Simulation summary

When Ba2GeSe2S2 (space group Ama2) is calculated with r²SCAN+rVV10, the volume is 29.9 Å³ per atom.
When the Cu-Zn-Ga compound CuZnGa$_4$ (space group P4/mmm) is calculated with G₀W₀@r²SCAN, the lifetime of electrons at 2 eV by G0W0 is 18.1 fs, the inelastic mean free path of electrons at 2 eV by G0W0 is 23.9 nm, the inelastic mean free path of electrons at 5 eV by G0W0 is 4.5 nm, the lifetime of holes at 2 eV by G0W0 is 13.3 fs and the inelastic mean free path of holes at 2 eV by G0W0 is 11.6 nm.
We ran r2SCAN meta-GGA on calcium platinum boride (CaPt$_2$B) (space group P6$_2$22) and found that its volume is 16.2 Å³ per atom.
When apatite-type Sr$_5$V$_3$O$_{12}$F (0001) is calculated with r2SCAN meta-GGA, the surface energy is 0.62 J/m².
We ran r²SCAN's bands fitted to HSE06's (with spin-orbit coupling) on SnGe$_4$Te$_4$Se (space group R3m) (temperature: 600, bands: hse06, carriers: holes, doping: 19) and found that its band gap of the bands used, in HSE06 with spin-orbit coupling is 0.53 eV.
We ran G₀W₀@r²SCAN on aluminum sulfide (AlS) (space group R$\bar{3}$m) and found that its calculated least direct gap by G0W0 with spin-orbit coupling is 3.81 eV and its calculated excess of the least direct gap over the band gap by G0W0 with spin-orbit coupling is 1.26 eV.
We ran r2SCAN meta-GGA on the La-Cu-Bi compound La$_5$CuBi$_3$ (space group P6$_3$/mcm) (remark: the magnetic order is undecided) and found that its largest atomic moment is 0.35 μB, its magnetisation is 0.11 T and its size of the spin polarisation at Fermi level is 5 %.
When CuGeAsTe (space group Pca2$_1$) (temperature: 300) is calculated with r2SCAN meta-GGA, the share of the heat-carrying phonons' scattering that is by four-phonon collisions in r2SCAN at 300 K is 11.8 % and the free path beyond which half of the heat is carried at 300 K by the Boltzmann equation in r2SCAN is 105.7 nm.
When Br6 Gd1 K1 Na2 (space group R3, No. 146) is calculated with HSE06 hybrid DFT, the calculated band gap is 5.55 eV.
We ran HSE06, on the structure from r²SCANh, of the electrons alone, at long wavelengths on potassium vanadium oxide (K$_3$V$_5$O$_{14}$) (space group P31m) and found that its refractive index in HSE06 is 1.921 and its birefringence in HSE06 is 0.394.
When scheelite-type NaCeMo$_2$O$_8$ (space group I$\bar{4}$) is calculated with r²SCAN+U, the bulk modulus is 73 GPa.
We ran r2SCAN meta-GGA on the (10$\bar{1}$) surface of titanium tantalum carbide (Ti$_2$TaC$_2$) (space group C2/c) and found that its work function is 3.92 eV.